{"compound": "ScPd2Sb", "space_group": "Fm-3m", "method": "hybrid DFT (HSE06)", "lowest optical phonon at the zone centre (negative if imaginary) [cm⁻¹]": 84.27}
{"compound": "CBrN", "space_group": "No. 129", "system": "P = 1.5 GPa", "method": "r²SCAN+D3(BJ)", "lowest optical phonon at the zone centre (negative if imaginary) [cm⁻¹]": 82.32}
{"compound": "CoCr4Zr", "space_group": "No. 123", "method": "SevenNet-l3i5 (machine-learned potential)", "lowest optical phonon at the zone centre (negative if imaginary) [cm⁻¹]": 93.74}
{"compound": "TiZr4YGe4", "space_group": "No. 83", "method": "DFT (PBEsol)", "lowest optical phonon at the zone centre (negative if imaginary) [cm⁻¹]": 112.9}
{"compound": "V5Nb", "space_group": "No. 65", "method": "DFT (r2SCAN)", "lowest optical phonon at the zone centre (negative if imaginary) [cm⁻¹]": 137.5}
{"compound": "Bi2PbBa2", "space_group": "No. 36", "method": "PET-OMat-S (machine-learned potential)", "lowest optical phonon at the zone centre (negative if imaginary) [cm⁻¹]": 26.43}
{"compound": "MnNiAl2", "space_group": "P4/mmm", "method": "GAM", "lowest optical phonon at the zone centre (negative if imaginary) [cm⁻¹]": 183.8}
{"compound": "Ga6IrCa", "space_group": "No. 123", "method": "MACE-MPA-0 (machine-learned potential)", "lowest optical phonon at the zone centre (negative if imaginary) [cm⁻¹]": 54.02}
{"compound": "Ta2Cr2C3", "space_group": "No. 12", "method": "MACE-MPA-0 (machine-learned potential)", "lowest optical phonon at the zone centre (negative if imaginary) [cm⁻¹]": 94.92}
{"compound": "Cd3SnS3Se", "space_group": "P4/mmm", "method": "PET-MAD-S 1.6 (machine-learned potential)", "lowest optical phonon at the zone centre (negative if imaginary) [cm⁻¹]": -33.19}
{"compound": "Ru3Ge", "space_group": "No. 194", "method": "DFT (PBEsol)", "lowest optical phonon at the zone centre (negative if imaginary) [cm⁻¹]": -114.4}
{"compound": "ScPt6Cd", "space_group": "P4/mmm", "method": "DFT (PBEsol)", "lowest optical phonon at the zone centre (negative if imaginary) [cm⁻¹]": 82.23}